DFT results

Crystal & Space group & Method & Result \\
\hline
CdHg$_{4}$S$_{4}$Se & C2, no. 5 & r2SCAN & net moment 0.00 μB/atom \\
F$_{6}$PbPdRb$_{2}$ & Fm$\bar{3}$m, no. 225 & r2SCAN & volume 18.8 Å³/atom \\
CMoRe & P6$_{3}$mc, no. 186 & PBE & net moment 0.00 μB/atom \\
BFeO$_{12}$Te$_{4}$Zn & I2$_{1}$2$_{1}$2$_{1}$, no. 24 & r2SCAN+U & largest atomic moment 3.77 μB; magnetisation 0.00 T; lead of parallel spins over the best other order -6.1 meV per magnetic atom \\